Calculated properties

r2SCAN+rVV10 gives the reaction In-O + H2S → In-SH + H-O of one molecule with one In-O bond in amorphous In2O3 (at one 2.1 Å bond picked as typical, with the attacked In bonded to 5 O, and the leaving O to 4 In at angles of 99°, 106° and 126° to the bond, in the product) (remark: a learned potential made the glass; other bonds change too) an In(attacked)–O(leaving) distance of 2.99 Å, an In–S_mol distance at the attacked In of 2.62 Å, a r(S_mol···H_transferred) of 1.98 Å and a distance of the transferred hydrogen atom from the leaving oxygen atom of 0.97 Å.